1. Ge$_2$Sn$_4$SiC in #38: PET-MAD-S 1.6 (machine-learned potential) (remark: doubtful: the cell and its end members may not have kept one structure) energy of mixing ΔE$_{mix}$ (reference states: Ge$_2$Si$_5$C and Ge$_2$Sn$_5$C, both in space group Amm2) -4.804 meV/atom